We ran r2SCAN+D3(BJ) on HfSn2Se6 [P-3m1] and found that its volume is 26.0 Å³ per atom.
We ran DFT (PBEsol) on RhNi3Al4 [Im-3m] and found that its bulk modulus is 181 GPa.
We ran LAK on RbK2H2F [I4/mmm] and found that its electron effective mass is 0.82 electron masses.
We ran DFT (PBEsol) on BaPt5 [P6/mmm] and found that its volume is 18.9 Å³ per atom.